First-principles data

| Formula | Space group | System | Functional | Remark | Result |
|---|---|---|---|---|---|
| 3C-SiC | F-43m | Cu on Si's site, 3C polytype, charge -1, spin 1, about C3v symmetry, nucleus: Si with 4 C at 1.84 to 1.90 Å, 3.13 Å from the atom with the most spin, mean of 3 alike | DD-PBE0 on HSE06 geometries | the isotropic part lacks core polarization | isotropic part of the ²⁹Si hyperfine tensor 8.50 MHz; ²⁹Si dipolar hyperfine coupling T (A∥ = a_iso + 2T) 0.19 MHz |
| m-zirconium dioxide | - | Mg_{Zr}-V_{O} pair, charge +1, spin 1/2, on the O site with 3 Zr at a mean 2.09 Å, about C1 symmetry, nucleus: Zr with 7 O at 2.09 to 2.34 Å, 3.9 Å from the atom with the most spin | r2SCAN on HSE06 geometries | this charge is never the stable one | N↑ − N↓ in the atom's Voronoi cell -0.002 electrons |
| single Ni adatom on monolayer h-BN under 1.5% of biaxial tension | - | - | PBEsol | the same calculation in r2SCAN+rVV10 missed its lab check on metal adatoms | adatom binding energy relative to the free atom (negative = bound) -1.644 eV |
| B diffusion along the Σ13 (510)[001] symmetric tilt grain boundary in bcc W | - | - | PBEsol | the same calculation in r2SCAN missed its lab check | diffusion activation energy along [001], including any defect formation 3.11 eV; diffusion activation energy along [1-50], including any defect formation 4.37 eV; change in diffusion activation energy from bulk to boundary (direction of lowest activation energy) 1.51 eV; activation energy of the triple product sδD_gb minus that of bulk diffusion (easiest direction) -3.17 eV |
| short-circuited Ru/wz-AlN/Ru heterostructure with all layers (0001)-oriented | - | 8 cation planes thick, hcp Ru strained to fit the film, abrupt single-domain model, with 1/3 H added for each outermost cation at its top interface, polarized toward the top interface | RPBE on r2SCAN+rVV10 geometries | not checked against measurements; sensitive to the k-mesh in the reference capacitor | change in conduction band offset at the top electrode relative to the stoichiometric interface -0.09 eV |
| F-covered monoclinic HfO2(-111), 18.3 F atoms/nm² | - | etch step HCl(g) → Cl (on 1 Hf) + H (on 1 O), with the surface's Hf-F and Hf-F formed, and O-Hf and Hf-F parted (HCl splitting its H-Cl bond, starting over Hf and O), 1.31 nm² slab cell | r2SCAN+rVV10 | not checked against measurements; the surface is metastable, as it has a lower form | initial-state adsorption energy E_ads (negative values indicate binding) -0.40 eV; product energy with respect to the separated reactants 0.55 eV |
| tetragonal SrTiO3 | I4/mcm | W on Ti's site, charge +1, spin 1/2, about C1 symmetry, nucleus: O with 1 Ti at 1.95 Å, 1 W at 1.97 Å and 2 Sr at 2.74 to 2.76 Å, 1.97 Å from the atom with the most spin | HSE06 | some of the distortion may be the host's own | principal component of A(¹⁷O) with the smallest absolute value 1.68 MHz; ¹⁷O HFC principal value Aii (second largest in magnitude) 5.54 MHz; principal component of A(¹⁷O) with the largest absolute value 6.44 MHz; core correction A1c to the ¹⁷O Fermi-contact hyperfine coupling -0.43 MHz |
| C on O's site with added H near the interface of amorphous SiO2 on β-Ga2O3(-201) | - | 3.2 Å on the β-Ga2O3 side of interface 1 | HISS | one site in one model; includes a wider rearrangement of the stack; an unsure charge correction; not checked against measurements | energy required to remove the H atom to a free neutral atom at fixed defect charge +4 0.69 eV |
| clean Ag(111) surface after uptake of 6.9 S atoms/nm² | - | reaction 1/2 S2(g) → S(surface), 0.86 nm² slab cell | rev-vdW-DF2//r2SCAN+rVV10 | r2SCAN+rVV10 missed its lab check; a rebuilt layer, which a real surface needn't reach | average reaction energy from zero to this coverage -1.16 eV; average reaction energy from 4.6 per nm² to this coverage -1.09 eV |
| uncovered (110) face of molybdenum | - | band of the antisymmetric C-H stretch of CH3 bonded to Al and Mo (one mode per cell) at the reacting site after the step AlHMe2 → AlMe2* + H*, 1.1 nm² per periodic cell | r2SCAN+rVV10 | such values missed their lab check in r2SCAN+rVV10; the product may have lower forms | harm. freq. 3087 1/cm; Morse-corrected vibrational frequency 2955 1/cm; harmonic frequency ω of the deuterated analog (D for H) 2286 1/cm |
| amorphous mixed oxide of indium, gallium and zinc in the atomic proportions 3:1:1 | - | O atom (of a hydroxyl; neighbours Ga at 1.93 Å (which has 3 O), In at 2.27 Å (6 O), Zn at 2.28 Å (5 O); H at 1.004 Å; 1.0 Å from the defect) at interstitial H (charge -1; as a hydroxyl; nearest metals Zn at 2.5 Å, In at 2.6 Å, In at 2.6 Å, Ga at 2.6 Å and In at 2.9 Å) | r2SCAN | not checked against measurements; a learned potential made the glass; metals trap two of the electrons, and in HSE06 such forms are almost never as stable as charge +1; includes a lasting rearrangement of the glass; without the cell's charged background, about 0.2 eV higher per unit of positive charge; with the core hole its sign may differ | ΔEB(O 1s, initial state) with respect to the pristine-film O average 0.38 eV; O 1s binding energy shift in the initial-state approximation, relative to the same atom without the defect 0.53 eV |
| Si(111), with one H on each top Si atom, after 5.2 exchanges per nm² of H for F | - | one impact of a neutral 25 eV Ar atom, incident along the normal, aimed at a point 0.1 Å from the highest Si atom, on a line that passes 0.10 Å from H 1.5 Å above the top and 0.10 Å from Si at the top, slab at 0 K, depths below the host's highest atom, negative above it | r2SCAN molecular dynamics | one trajectory, not a mean | lattice kinetic energy of the slab at time 1.2 fs 0.00 eV; lattice kinetic energy of the slab at time 7.1 fs 0.00 eV; lattice kinetic energy of the slab at time 13 fs 0.04 eV; lattice kinetic energy of the slab at time 19 fs 0.49 eV; lattice kinetic energy of the slab at time 22.2 fs 2.46 eV; lattice kinetic energy of the slab at time 26.6 fs 9.54 eV |